Computed values

Calculations on InBa2O (No. 63) with r2SCAN+rVV10 yield a theoretical energy gap of 0.00 eV.
With evGW0, we obtain for CuPt-ordered GaInP2 a theoretical energy gap of 1.67 eV. As measured, it has a band gap of 1.85 eV (CuPt-ordered, 298 K, ordered alloy, smallest gap observed).
Calculations on TlGe3SbTe5 (No. 160) with r2SCAN+rVV10 yield a theoretical energy gap of 0.44 eV.
With r2SCAN+rVV10, we obtain for TlAgCdTe3 (Cm) a theoretical energy gap of 0.00 eV.
With r2SCANh, we obtain for Sn4Ga8Mg3PbN16 (No. 119) (spin polarisation off) a theoretical energy gap of 0.57 eV.
Calculations on In2SrO4 (No. 182) with HSE06 yield a theoretical energy gap of 2.40 eV. In the lab, In2SrO4 (tunnel structure, Pnma) shows a band gap of 3.6 eV.
With r2SCAN+rVV10, we obtain for AlCsTe3 (No. 14) a theoretical energy gap of 1.52 eV.
Calculations on GaZn2O2N (No. 36) with DD-RSH-CAM with spin-orbit coupling yield a theoretical energy gap of 3.19 eV.
With DD-r2SCANH with spin-orbit coupling, we obtain for GaCdCuS3 (No. 20) a theoretical energy gap of 1.99 eV.
Calculations on SrCdHf7O16 (R3) with r²SCAN yield a theoretical energy gap of 3.77 eV.
With HSE06, we obtain for SiCCl3F3 (No. 14) a theoretical energy gap of 6.49 eV.
With HSE06, we obtain for Mo3ReSb4O4F36 (P1) a theoretical energy gap of 2.56 eV.